r2SCAN-D4//ωB97X-D3(BJ) predicts that electron attachment to an isolated Te(CF3)2 molecule with dissociation into neutral Te(CF3) and the CF3⁻ anion (remark: not checked against measurements) has a 0 K thermochemical limit for the reaction of 0.53 eV.
PBE0-D3(BJ)//ωB97X-D3(BJ) predicts that the gas-phase dissociative ionization e⁻ + SeMeBr → SeBr⁺ + CH3 + 2 e⁻ (remark: not checked against measurements) has a 0 K thermochemical limit for the reaction of 11.58 eV.
ωB97M-V//ωB97X-D3(BJ) gives the gas-phase dissociative attachment of an electron to [CuF]2 (ionic fragment: CuF⁻, neutral fragment: CuF) (remark: not checked against measurements) a 0 K thermochemical limit for the reaction of 0.58 eV.
ωB97M-V//ωB97X-D3(BJ) predicts that the gas-phase dissociative electron attachment e⁻ + ZrMeF3 → ZrMeF2 + F⁻ (remark: not checked against measurements) has a 0 K thermochemical limit for the reaction of 3.52 eV.
ωB97M-V//ωB97X-D3(BJ) gives the gas-phase ion-pair formation e⁻ + PCl2(OEt) → PCl(OEt)⁺ + Cl⁻ + e⁻ (remark: not checked against measurements) a 0 K thermochemical limit for the reaction of 7.29 eV.
PBE0-D3(BJ)//ωB97X-D3(BJ) predicts that the gas-phase dissociative ionization e⁻ + MgCpBr → MgBr + Cp⁺ + 2 e⁻ (remark: not checked against measurements) has a 0 K thermochemical limit for the reaction of 11.70 eV.
ωB97M-V//ωB97X-D3(BJ) gives the gas-phase dissociative electron attachment e⁻ + InMe2(OiPr) → InMe(OiPr)⁻ + CH3 (remark: not checked against measurements) a 0 K thermochemical limit for the reaction of 0.89 eV.
ωB97M-V//ωB97X-D3(BJ) gives fragmentation of a free Mg(OAc) molecule into Mg⁺ + OAc⁻ by inelastic electron scattering (remark: not checked against measurements) a 0 K thermochemical limit for the reaction of 7.92 eV.
B2GP-PLYP-D3(BJ)//ωB97X-D3(BJ) gives the gas-phase dissociative electron attachment e⁻ + SiH2(NHtBu) → SiH2 + NHtBu⁻ (remark: not checked against measurements) a 0 K thermochemical limit for the reaction of 2.58 eV.
CCSD(T)//ωB97X-D3(BJ) predicts that Cl⁻ production by DEA to gas-phase SeCl4 with SeCl3 as the neutral fragment (remark: not checked against measurements) has a 0 K thermochemical limit for the reaction of -1.65 eV.
B2GP-PLYP-D3(BJ)//ωB97X-D3(BJ) predicts that the gas-phase dissociative electron attachment e⁻ + ReO2Me → ReO2 + CH3⁻ (remark: not checked against measurements) has a 0 K thermochemical limit for the reaction of 3.57 eV.
CCSD(T)//ωB97X-D3(BJ) gives the gas-phase dissociative electron attachment e⁻ + ZrFCl → ZrF⁻ + Cl (remark: not checked against measurements) a 0 K thermochemical limit for the reaction of 4.22 eV.
ωB97M-V//ωB97X-D3(BJ) gives the gas-phase dissociative electron attachment e⁻ + GeMe2F2 → GeMe2F⁻ + F (remark: not checked against measurements) a 0 K thermochemical limit for the reaction of 3.93 eV.
ωB97M-V//ωB97X-D3(BJ) gives the gas-phase dissociative ionization e⁻ + SiCl(OMe)3 → SiCl(OMe)2 + OCH3⁺ (rearranged) + 2 e⁻ (remark: not checked against measurements) a 0 K thermochemical limit for the reaction of 12.44 eV.
r2SCAN-D4//ωB97X-D3(BJ) gives the gas-phase dissociative electron attachment e⁻ + Ru(CO)(CNMe) → Ru(CO) + CNMe⁻ (as loosely held pieces) (CNMe: methyl isocyanide) (remark: not checked against measurements; a ground state's spin is unsure) a 0 K thermochemical limit for the reaction of 2.16 eV.
ωB97M-V//ωB97X-D3(BJ) gives the electron-induced loss of a singly charged fluorine cation from gas-phase RhF3 leaving neutral RhF2 and 2 free electrons (remark: not checked against measurements) a 0 K thermochemical limit for the reaction of 19.83 eV.
B2GP-PLYP-D3(BJ)//ωB97X-D3(BJ) predicts that the reaction IrCl3Br(g) + e⁻ → IrCl3⁺(g) + Br⁻(g) + e⁻ (remark: not checked against measurements; a ground state's spin is unsure) has a 0 K thermochemical limit for the reaction of 7.86 eV.
CCSD(T)//ωB97X-D3(BJ) predicts that the gas-phase dissociative ionization e⁻ + Al(CF3)Cl → Al(CF3) + Cl⁺ + 2 e⁻ (remark: not checked against measurements) has a 0 K thermochemical limit for the reaction of 16.23 eV.
ωB97M-V//ωB97X-D3(BJ) gives the dissociative attachment of a free electron to FeF2 (gas phase, products FeF⁻ and F) (remark: not checked against measurements) a 0 K thermochemical limit for the reaction of 4.28 eV.
r2SCAN-D4//ωB97X-D3(BJ) predicts that the electron-induced loss of a singly charged hydrogen cation from gas-phase TiHCl3 leaving neutral TiCl3 and 2 free electrons (remark: not checked against measurements) has a 0 K thermochemical limit for the reaction of 15.87 eV.
r2SCAN-D4//ωB97X-D3(BJ) predicts that the gas-phase dissociative ionization e⁻ + SnH3(SMe) → SnH2(SMe)⁺ + H + 2 e⁻ (remark: not checked against measurements) has a 0 K thermochemical limit for the reaction of 10.03 eV.
CCSD(T)//ωB97X-D3(BJ) predicts that the gas-phase dissociative ionization e⁻ + BMe(NEt2) → B(NEt2) + CH3⁺ + 2 e⁻ (remark: not checked against measurements) has a 0 K thermochemical limit for the reaction of 12.62 eV.
B2GP-PLYP-D3(BJ)//ωB97X-D3(BJ) predicts that the gas-phase dissociative electron attachment e⁻ + SiH3(OSiMe3) → SiH3 + OSiMe3⁻ (remark: not checked against measurements) has a 0 K thermochemical limit for the reaction of 2.59 eV.
PBE0-D3(BJ)//ωB97X-D3(BJ) gives the gas-phase ion-pair formation e⁻ + ZrF4(NCMe) → ZrF4⁻ + MeCN⁺ + e⁻ (NCMe: acetonitrile) (remark: not checked against measurements) a 0 K thermochemical limit for the reaction of 11.96 eV.
r2SCAN-D4//ωB97X-D3(BJ) gives I⁻ production by DEA to gas-phase GaI2 with GaI as the neutral fragment (remark: not checked against measurements) a 0 K thermochemical limit for the reaction of -1.72 eV.
PBE0-D3(BJ)//ωB97X-D3(BJ) predicts that the gas-phase dissociative electron attachment e⁻ + TiCl3(NH2) → TiCl3 + NH2⁻ (remark: not checked against measurements) has a 0 K thermochemical limit for the reaction of 2.74 eV.
B2GP-PLYP-D3(BJ)//ωB97X-D3(BJ) gives the electron-induced loss of a singly charged fluorine cation from gas-phase TiHF2 leaving neutral TiHF and 2 free electrons (remark: not checked against measurements) a 0 K thermochemical limit for the reaction of 23.75 eV.
B2GP-PLYP-D3(BJ)//ωB97X-D3(BJ) predicts that the electron-induced loss of a singly charged fluorine cation from gas-phase C6F14 leaving neutral CF3CF2CF2CF2CF2CF2 and 2 free electrons (parent molecule: perfluorohexane) (remark: this method's mean absolute error is over its lab check's limit) has a 0 K thermochemical limit for the reaction of 22.54 eV.
r2SCAN-D4//ωB97X-D3(BJ) gives the gas-phase dissociative electron attachment e⁻ + WO(NMe2)2 → WO(NMe2) + NMe2⁻ (remark: not checked against measurements) a 0 K thermochemical limit for the reaction of 3.58 eV.
CCSD(T)//ωB97X-D3(BJ) gives the gas-phase dissociative electron attachment e⁻ + MoMeCl → MoMe + Cl⁻ (remark: not checked against measurements) a 0 K thermochemical limit for the reaction of 0.48 eV.
PBE0-D3(BJ)//ωB97X-D3(BJ) gives Br⁻ production by DEA to gas-phase MoClBr2 with MoClBr as the neutral fragment (remark: not checked against measurements) a 0 K thermochemical limit for the reaction of 0.08 eV.
ωB97M-V//ωB97X-D3(BJ) predicts that the gas-phase ion-pair formation e⁻ + IrO2F2 → IrO2F⁺ + F⁻ + e⁻ (remark: not checked against measurements) has a 0 K thermochemical limit for the reaction of 9.69 eV.